DFT results

At the RPBE-D3//r2SCAN+rVV10 level, AlCl₃ on the fully Si–CH₃ terminated Si(111) surface (undissociated, 0.87 molecules/nm²) (remark: not checked against measurements) shows an E_ad referenced to 0.5 Al₂Cl₆ of 0.07 eV.
According to rev-vdW-DF2, the reaction Ti(CH3CH(CH3)O)3(NH)* + H* → Ti(CH3CH(CH3)O)2(NH)* + CH3CH(CH3)OH* on N/Ti-terminated TiN(100) (remark: the saddle is only one stage's, and another may be higher; DFT didn't follow the whole path) has a d_TS(Ti-O), breaking bond of 3.71 Å, a transition-state O–H distance for the bond being formed of 0.99 Å, a transition-state imaginary-mode wavenumber with immobile slab atoms, sign dropped of 44 cm-1, a net charge on the adsorbate at the saddle point (Bader partitioning) of -0.59 e and a ΔZPE‡ (forward) of 0.16 eV.
At the DD-r2SCAN level, the V_O-F_O associate in low quartz (SiO₂) (most stable geometry for each charge state) (remark: the supercell may bias an open shell's anisotropy; not checked against measurements) shows a formation energy sensitivity to equibiaxial tensile strain in the (001) plane for the defect with charge 0, ∂E_form/∂ε of -7 meV/%, a strain derivative of the defect formation energy for uniaxial stress along [100] (tensile strain positive), charge state 0, minimum over defect orientations of -23 meV/% and a dE_f/dε for uniaxial stress ∥ [100] (ε > 0 in tension, q = 0, max. over orientations) of 31 meV/%.
At the RPBE//rev-vdW-DF2 level, the reaction C2H2* → CHC* + H* on Al/Co-terminated CoAl(110) (remark: not checked against measurements) shows an energy change of the surface reaction, each species adsorbed on its own of 0.32 eV.